Simulation summary

strontium platinum antimonide (Sr6PtSb2) in #189 by r2SCAN+rVV10 => d(log moment)/d(log volume) 0.65, bulk modulus under hydrostatic loading 34.7 GPa
C4H20FO4P in I41/a by r2SCAN+rVV10 => ΔHf -0.68 eV per atom
iron rhodium silicide (Fe6RhSi) in #123 by r2SCAN => average Bader charge of Fe 0.19 e, average Bader charge of Rh -0.81 e, average Bader charge of Si -0.33 e
lanthanum titanium antimonide (LaTiSb3) in #57 by r2SCAN+rVV10 => density of states at the Fermi level 0.42 per eV per atom
TiVF6 in Fm-3m by r2SCAN+U => magnetic moment per atom 0.38 Bohr magnetons per atom
KPtPS4 in #140 by r2SCAN+rVV10 shifted to the HSE06 gap => refractive index perpendicular to the c axis at 589 nm 2.05, refractive index along the c axis at 589 nm 2.59
CaLa2Ag9 in R-3m by r2SCAN => avg. Bader vol. (Ca) 15.8 Å^3, avg. Bader vol. (La) 24.1 Å^3, avg. Bader vol. (Ag) 22.0 Å^3
rubidium thallium chloride (Rb4TlCl5) in #87 by r2SCAN + spin-orbit coupling => r2SCAN gap with SOC 4.06 eV
Li2Pd(OH)6 in P-3 by r2SCAN+rVV10 shifted to the HSE06 gap => RI (long-wavelength limit) 1.96, ion-clamped dielectric constant 3.84, refractive index n (λ = 589 nm) 2.02, birefringence in the long-wavelength limit 0.005, Δn at 589 nm 0.001, Abbe no. 20
lanthanum bismuth telluride (La3BiTe2) in #71 by r2SCAN+rVV10 => absorptive part ε2 of the interband dielectric function averaged from 800 to 2500 nm 1.5
intermetallic ZrAgAu in #11 by r2SCAN => number of electrons in occupied 4d states per Zr atom 3.2, EF-referenced center of mass of the occupied Zr 4d partial DOS -2.63 eV, number of electrons in occupied 4d states per Ag atom 9.7, EF-referenced center of mass of the occupied Ag 4d partial DOS -5.58 eV, number of electrons in occupied 5d states per Au atom 9.5, EF-referenced center of mass of the occupied Au 5d partial DOS -5.47 eV
CaLaFeSnO6 in #7 by r2SCAN+U shifted to the HSE06 gap => RI (long-wavelength limit) 2.06, ion-clamped dielectric constant 4.25, refractive index n (λ = 589 nm) 2.12, birefringence in the long-wavelength limit 0.019, Δn at 589 nm 0.020, Abbe no. 25